Simulation summary

Q: What does GGA-PBEsol give for the band of the O-H stretch of weakly hydrogen-bonded OH bonded to Si (one mode per cell) on amorphous SiO2 with 4.1 OH per nm² (1.5 nm² cell) (remark: not checked against measurements; one small patch, and a learned potential made the glass)?
A: The absolute IR intensity A per cell (E-field perpendicular to the surface) is 8.3 km/mol.

Q: What does GGA-PBEsol give for the band of the bend of SiH bonded to Si (mixed with the bend of SiH bonded to three Si; one mode per cell) at the reacting site after the step SiH2Cl* → SiH* + HCl(g) (at two bonded surface atoms (Si-SiH2Cl and Si-H)) on otherwise H-covered Si(110) (1.3 nm² cell) (remark: not checked against measurements; the product may have lower forms)?
A: The absolute IR intensity A per cell (E-field perpendicular to the surface) is 2.3 km/mol.

Task: estimate the GGA-PBEsol result for the band of the N-C stretch of CH2 bonded to C and N (mixed with the rock of CH3 bonded to C; the 3rd highest in wavenumber of 3 such; one mode per cell) at the reacting site after the step Hf(NEtMe)4 → Hf(NEtMe)3* + NEtMe* on Si₃N₄(0001) (β phase, clean surface) (lateral cell size 1.5 nm²) (remark: not checked against measurements; the product may have lower forms; rough, from few k-points).
Answer: absolute IR intensity A per cell (E ∥ surface, both directions summed) 10 km/mol

Q: What does rev-vdW-DF2 give for the band of the bend of OH bonded to two Hf (the highest in wavenumber of 5 such; one mode per cell) at the reacting site after the step O-H* + HfI4 → O-HfI3* + HI on hydroxylated m-HfO₂(1̄11) with 2.3 terminal and 2.3 bridging OH groups per nm² (lateral cell size 1.3 nm²) (remark: not checked against measurements; the product may have lower forms)?
A: The absolute IR intensity A per cell (E-field perpendicular to the surface) is 0.3 km/mol.